DFT results

[ΔSCF r2SCAN with transition dipole from the orbitals] singly negative NV centre in zinc-blende SiC subjected to a lattice strain of (−1, −1, −1) percent: τ_rad = 42.4 ns
[ΔSCF r2SCAN with transition dipole from the orbitals] NV⁻ in 3C-SiC with cap Ge+Ge+Ge at (−2, −2, +1.5)% strain: τ_rad = 35.6 ns